Computed values

Q: What does MACE-MPA-0 (machine-learned potential) give for In2Te (indium telluride) (R-3m, No. 166) (under 4 GPa pressure) (remark: without LO-TO splitting)?
A: The highest zone-center phonon frequency is 132 cm⁻¹.

Task: estimate the GGA-PBEsol result for Cs2AgTaSe4 (Fddd) (+1% uniaxial strain along [010]) (remark: without LO-TO splitting).
Answer: highest zone-center phonon frequency 279 cm⁻¹

Task: estimate the GGA-PBEsol result for chalcopyrite CdGeP2 (I-42d, No. 122) (remark: without LO-TO splitting).
Answer: highest zone-center phonon frequency 378 cm⁻¹

Q: What does HSE give for LaPd5Al2 (I4/mmm) (remark: without LO-TO splitting)?
A: The highest zone-center phonon frequency is 322 cm⁻¹.

Task: estimate the r²SCAN result for Ba2BiNbO6 (barium bismuth niobium oxide) (C2/m, No. 12) (uniaxial strain ∥ [001]: +0.8%) (remark: without LO-TO splitting).
Answer: highest zone-center phonon frequency 748 cm⁻¹

Task: estimate the PET-OMAD-S (machine-learned potential) result for La6Cu3Ni (Amm2) (+1% uniaxial strain along [010]) (remark: without LO-TO splitting).
Answer: highest zone-center phonon frequency 131 cm⁻¹

Q: What does HSE give for B2NP (P-4m2, No. 115) (under 4 GPa pressure) (remark: without LO-TO splitting)?
A: The highest zone-center phonon frequency is 969 cm⁻¹.

Q: What does HSE give for CoPdNi2N (cobalt palladium nickel nitride) (P4/mmm, No. 123) (remark: without LO-TO splitting)?
A: The highest zone-center phonon frequency is 640 cm⁻¹.